formula  symmetry  system  method  min. optical phonon freq. at Γ (imag. as negative) [cm^-1]
UV<sub>2</sub> intermetallic  #227  +3% strain applied along the [001] axis  MACE-MPA-0 (machine-learned potential)  29.93